Calculated properties

According to PBEsol on HSE06 geometries, a Cr_Ge center in tetragonal germanium oxide (charge 0, spin 1, about D2h symmetry, nucleus: Ge with 6 O at 1.87 to 1.91 Å, 3.43 Å from the atom with the most spin, mean of 4 alike) (remark: the isotropic part lacks core polarization) has an isotropic hyperfine coupling A_iso of the ⁷³Ge nucleus of -2.54 MHz and an anisotropic ⁷³Ge hyperfine coupling constant b (A∥ = a + 2b) of -0.15 MHz. According to DD-PBE0 on HSE06 geometries, N on Ge's site next to interstitial O in diamond-cubic Ge (Fd-3m) (at the measured lattice, charge 0, spin 1/2, about C1 symmetry, nucleus: Ge with 4 Ge at 2.44 to 2.45 Å, 2.45 Å from the atom with the most spin) (remark: rough, as it's sensitive to the k-mesh; the isotropic part lacks core polarization) has an isotropic hyperfine coupling A_iso of the ⁷³Ge nucleus of -1.64 MHz and an anisotropic ⁷³Ge hyperfine coupling constant b (A∥ = a + 2b) of -1.97 MHz. According to HSE06 hybrid DFT, a P_Ge-P_Si pair in zinc-blende SiGe (an ordered alloy, charge +1, spin 1/2, about C3v symmetry, nucleus: Ge with 1 P at 2.38 Å and 3 Si at 2.39 to 2.41 Å, 2.38 Å from the atom with the most spin, mean of 3 alike) (remark: the isotropic part lacks core polarization) has an isotropic hyperfine coupling A_iso of the ⁷³Ge nucleus of 1.25 MHz and an anisotropic ⁷³Ge hyperfine coupling constant b (A∥ = a + 2b) of -0.78 MHz. At the DD-PBE0 on HSE06 geometries level, a Ge_Al-V_N pair in wurtzite aluminum nitride (charge -1, spin 1/2, about Cs symmetry, nucleus: Ge with 3 N at 1.98 to 2.01 Å, part of the defect, 2.86 Å from the atom with the most spin) (remark: this charge is never the stable one; the isotropic part lacks core polarization) shows an isotropic hyperfine coupling A_iso of the ⁷³Ge nucleus of 30.2 MHz and an anisotropic ⁷³Ge hyperfine coupling constant b (A∥ = a + 2b) of -2.79 MHz.